Simulation summary

PBEsol gives CaCoO2 (No. 123) (+2% uniaxial strain along [100], other dimensions held) an electronic DOS in a window of about ±0.2 eV centered on the Fermi energy of 0.734 states/eV per atom, a ⟨vF⟩ of 2.832 10⁵ m/s, a spin polarization P close to the Fermi level of -76.61 %, a largest local magnetic moment (spin contribution) of 1.839 μB, a strain energy of 3.719 meV atom⁻¹ and a uniaxial stress (tension positive) of 5.036 GPa.
PBE gives MoReTe4 (P-6m2) an electronic DOS in a window of about ±0.2 eV centered on the Fermi energy of 0.543 states/eV per atom, a spin polarization P close to the Fermi level of 33.23 % and a largest local magnetic moment (spin contribution) of 0.595 μB.
GFN1-xTB (tight binding) gives PbGe7 (No. 25) an electronic DOS in a window of about ±0.2 eV centered on the Fermi energy of 0.051 states/eV per atom, a modulus of rigidity (Hill average) of 27.69 GPa, a VRH-averaged elastic modulus E of 72.58 GPa, a ν (Hill average) of 0.310, a longitudinal sound speed in the polycrystalline material of 4.209 km/s and a vt (polycrystal) of 2.207 km/s.
PBE+D3(BJ) predicts that NbMoS4 (No. 160) (-0.8% uniaxial strain along [1-100]) has an electronic DOS in a window of about ±0.2 eV centered on the Fermi energy of 0.413 states/eV per atom, a strain energy of 0.751 meV atom⁻¹ and a uniaxial stress (tension positive) of -1.519 GPa.